First-principles data

(101̄)-oriented Mn₂CrSbO₆ surface [P1̄] | r2SCAN+U | ionization potential (IP): 4.48 eV
TlSe-type InGaTe2 [I4/mcm], (110) surface | r2SCAN+rVV10 | ionization potential (IP): 4.30 eV
(111)-oriented K₃LuF₆ surface [Ia3̄] | r2SCAN+rVV10 | ionization potential (IP): 6.79 eV
InBN2 [I-42d], (110) surface | r2SCAN | ionization potential (IP): 5.15 eV
MoB2O6 [P2/c], (010) surface | r2SCAN+U+rVV10 | ionization potential (IP): 8.65 eV
CaRu2O6 [P-31m], (0001) surface | r2SCAN | ionization potential (IP): 6.42 eV
(100)-oriented praseodymium aluminate surface [I4/mcm] | r2SCAN (remark: 4f levels left out) | ionization potential (IP): 6.59 eV
(201̄)-oriented B-type neodymium oxide surface | r2SCAN+U (remark: 4f levels left out) | ionization potential (IP): 5.88 eV
M'-YTaO4 [P2/c], (010) surface | r2SCAN | ionization potential (IP): 7.87 eV
(111)-oriented In₄GeS₄ surface [Pa3̄] | r2SCAN | ionization potential (IP): 5.62 eV
CsBO2 [R-3c], (01-12) surface | r2SCAN+rVV10 | ionization potential (IP): 4.06 eV
(101)-oriented LiAl₅Sb₄Te₂ surface [C2] | r2SCAN+rVV10 | ionization potential (IP): 5.20 eV